Computed values

r²SCAN+rVV10 gives Sn2Pd7AgAu2 (space group Cm) a density of states N(E) averaged over approximately E_F ± 0.4 eV of 0.409 states/eV per atom.
MEAM (force field) predicts that Pt2Al3 (space group P-3m1) (+2.4% uniaxial strain along [0001]) (remark: without LO-TO splitting) has a highest optical phonon frequency at Γ of 407 cm⁻¹.
DFT-HSE06 predicts that GaNi9Sc2 (space group P4/mmm) (remark: doubtful: the cells may be in different spin or electronic states, so their differences needn't come from the stated change) has a magnetization M of 0.25 Bohr magnetons per atom.
BEEF-vdW predicts that TaMo2Se2Te4 (space group P3m1) has a formation energy of -0.41 eV per atom.
SG4 predicts that La4AsTe7 (space group P-4m2) has a formation energy of -1.39 eV per atom.
DFT-HSE06 predicts that Ru5Nb3Ti2 (space group P4/mmm) (P = 10 GPa) has a calculated band-gap energy of 0.00 eV.
DFT (LDA) predicts that SnAs4Se7 (space group P-3m1) has a calculated band-gap energy of 0.25 eV.
DFT-r2SCAN predicts that BiTi2Sb3 (space group Fmm2) has an average volume per atom of 22.3 Å3/atom.
DFT-r2SCAN predicts that Mn2CuSe4 (space group C2/m) has a mean distance d_avg of the 6 nearest atoms from the Mn site of 2.568 Å.
DFT-PBEsol gives NiCe (space group Cmcm) (uniaxial [010] strain of -0.5%) a density of states N(E) averaged over approximately E_F ± 0.2 eV of 2.174 states/eV per atom, a mean carrier speed at the Fermi energy of 1.649 10⁵ m/s, an E(ε) − E(0) of 0.075 meV/atom and a stress along the uniaxial loading direction (positive for tension) of -0.147 GPa.
r²SCAN+SOC gives Gd3O (space group P6_322) a density of states N(E) averaged over approximately E_F ± 0.2 eV of 0.682 states/eV per atom, a maximum site-projected spin moment of 7.088 μB and a largest absolute orbital contribution to an atom's magnetic moment of 0.026 μB.
DFT-HSE06 predicts that AgSc5Se8 (space group I-4) has an electron band mass of 0.94 m_0.